BaCu3Ga2 [Cmcm]
functional: r2SCAN meta-GGA
plasma frequency: 3.35 eV
rms Fermi velocity: 4.23 ×10⁵ m/s
resistivity times mean free path: 20.6 ×10⁻¹⁶ Ω m²
lowest plasma frequency: 2.82 eV
highest plasma frequency: 4.06 eV
resistivity times mean free path along best axis: 15.7 ×10⁻¹⁶ Ω m²